When In6CrO12 (R-3, #148) is calculated with GGA-PBEsol, the heat of formation is -1.6 eV per atom.
We ran PET-MAD-S 1.6 (machine-learned potential) on LiRhIn2 (Fm-3m, #225) and found that its isotropic shear modulus μ (Hill approximation) is 39.17 GPa, its E_Hill is 103.4 GPa, its C11 is 116.3 GPa, its C12 is 85.14 GPa, its C44 is 71.30 GPa and its ν (Hill average) is 0.320.
We ran PET-OMat-S (machine-learned potential) on AuCuV2Se4 (P-6m2, #187) and found that its C44 is 11.87 GPa.
We ran GGA-PBEsol on Ta3PtSi4 (Pm, #6) and found that its average volume per atom is 15 Å³/atom.
When Zn2Ge (Fm-3m, #225) is calculated with PET-OMat-S (machine-learned potential), the heat of formation is 0.1 eV per atom.
We ran LDA on PtPdSi2 (Pmn21, #31) (-1% equibiaxial strain in (010)) and found that its average DOS within approximately ±0.2 eV of the Fermi level is 0.249 states/eV per atom, its energy difference ΔE with respect to the unstrained lattice is 2.590 meV/atom and its average in-plane normal stress (+ tensile, − compressive) is -2.890 GPa.
When Mg7Pr13Fe4 (R3m, #160) is calculated with GGA-PBE, the unit cell dimension a is 9.862 Å and the unit-cell edge length c is 23.85 Å.
When NiCuAl (Imm2, #44) is calculated with GGA-PBE, the average volume per atom is 12 Å³/atom.
When TaPbSe2 (P-6m2, #187) (applied [0001]–[1-100] shear of +2.25%) is calculated with GGA-PBE, the average DOS within approximately ±0.2 eV of the Fermi level is 0.443 states/eV per atom, the average v_F is 4.937 10⁵ m/s, the energy difference ΔE with respect to the unstrained lattice is 0.277 meV/atom and the shear stress component is 0.159 GPa.
We ran GGA-PBE on ordered K0.6Na0.4Br (I4/mmm, #139) and found that its average volume per atom is 34 Å³/atom.
When a sheet of Sb2STe2 (+2.25% biaxial strain in its plane) is calculated with LAK (remark: doubtful), the ionization potential is 6.2 eV.
We ran HSE on WHf3Se5Te3 (P3m1, #156) (in the unit cell of WMo3Se5Te3) and found that its calculated energy gap is 0.0 eV.
When SbAlAs2 (P3m1, #156) is calculated with GGA-PBEsol (remark: doubtful), the average DOS within approximately ±0.2 eV of the Fermi level is 0.139 states/eV per atom.
We ran GGA-PBEsol on Nb4CN3 (Pmm2, #25) and found that its average DOS within approximately ±0.4 eV of the Fermi level is 0.325 states/eV per atom.
When HfVO4 (I-4m2, #119) (-3% equibiaxial strain in (001)) is calculated with GGA-PBE (remark: doubtful), the energy difference ΔE with respect to the unstrained lattice is 19.94 meV/atom.
We ran LDA on PbSiGe2 (P-4m2, #115) and found that its average volume per atom is 25 Å³/atom.
When Ho3Tb5Ni2Tl2 (F-43m, #216) is calculated with GGA-PBE, the average volume per atom is 26 Å³/atom.
When CsMnI3 (P63/mmc) (+3% biaxial strain in the (0001) plane, other dimensions held) is calculated with GGA-PBE, the magnetic moment is 0.0 Bohr magnetons per atom.
When Ta6VC7 (Immm, #71) is calculated with PET-OMAD-S (machine-learned potential) (remark: without LO-TO splitting), the ω_max(Γ) is 723 cm^-1.
We ran rVV10 on ScGe2SbTe5 (P3m1, #156) (applied [1-100]–[0001] shear of +4.5%) and found that its m_h* (harmonic average over directions) is 0.188 mₑ, its energy difference ΔE with respect to the unstrained lattice is 4.567 meV/atom and its shear stress component is 0.734 GPa.
When alpha-gallium(III) arsenate is calculated with GGA-PBEsol (remark: doubtful), the m_h* (harmonic average over directions) is 5.856 mₑ.
When Li6CuZn (P-6m2, #187) is calculated with r²SCAN (remark: doubtful: the cell may not be fully relaxed), the average volume per atom is 16 Å³/atom.
When RuPd2Ir3Si3 (Amm2, #38) is calculated with r²SCAN, the average DOS within approximately ±0.2 eV of the Fermi level is 0.668 states/eV per atom.
When ordered Sn0.25Ge0.125Si0.625 (R3m, #160) (-1% equibiaxial strain in (100)) is calculated with GGA-PBE, the average volume per atom is 24 Å³/atom.